OH-terminated α-cristobalite SiO₂(101) with 4.9 single Si-OH groups per nm², band of the O-H stretch of hydrogen-bonded OH bonded to Si (the lower in wavenumber of 2 such; one mode per cell) at the reacting site after the step Sn-O-H* + HfCl4 → Sn-O-HfCl3* + HCl (earlier: SnCl4 binds at O-H and loses Cl as HCl, then H2O replaces the grafted group's Cl with OH, releasing HCl (three times)), cell covering 1.6 square nanometres; rev-vdW-DF2 (remark: the product may have lower forms); mean internuclear distance r of the bonds taking part in the stretch: 0.983 Å
Si(110) slab with H atoms on the remaining surface sites, band of the Ge-Cl stretch of Cl bonded to Ge (one mode per cell) at the reacting site after the step SiH2Cl2(g) → SiH2Cl* + Cl* (at two bonded surface atoms (bare Ge and bare Ge)), cell covering 1.3 square nanometres; DFT-PBEsol (remark: the product may have lower forms); mean internuclear distance r of the bonds taking part in the stretch: 2.207 Å
β-Si₃N₄(0001) covered with NH₂ (6.0 nm⁻²) and NH (6.0 nm⁻²), band of the Si-N stretch of NH2 bonded to Si (3 modes per cell) at the reacting site before the step N-H* + Mo(NtBu)2(NMe2)2 → N-Mo(NtBu)2(NMe2)* + HNMe2, cell covering 1.5 square nanometres; r2SCAN+rVV10; mean internuclear distance r of the bonds taking part in the stretch: 1.728 Å; Cartesian interatomic force constant along the bond: 20.2 eV/Å²